DFT results

We ran GGA-PBEsol on Hf2TiPt2AuZn3 (space group Cmcm) and found that its V/N is 16 Å³/atom. When the (011) surface of LiPtRhO4 (space group Imma) is calculated with r²SCAN, the WF is 4.1 eV. We ran a fit to the RPA's screening (on r2SCAN's bands) on Zn3Ga2Te4 (space group Pmm2) and found that its screening wave vector is 1.15 Å⁻¹. We ran r²SCAN on Be15 Li1 Pd2(01-15) (space group R-3m, no. 166) and found that its surface energy is 2.2 J/m². When Mo1 O3 (space group I23, no. 197) (temperature: 900, bands: hse06, carriers: electrons, doping: 19) is calculated with strained cells' levels (r2SCAN, without spin-orbit coupling), the electron DP constant is 0.6 eV. When V2O5 (space group P21/m) is calculated with r2SCAN+U+rVV10, the calculated band gap E_g is 1.9 eV. When V2O5 (Pmmn) is measured, the band gap is 2.23 eV. We ran HSE on Be1 C6 Si6 (space group C2/m, no. 12) (non-spin-polarized) and found that its V/N is 11 Å³/atom. When Ba1 In1 La1 Se4 (space group P21, no. 4) is calculated with r2SCAN+rVV10, the density ρ is 5.45 g/cm^3, the E_hull (compound itself excluded from the hull) is 59 meV atom⁻¹ and the crystal binding energy relative to isolated atoms is 4.61 eV atom⁻¹.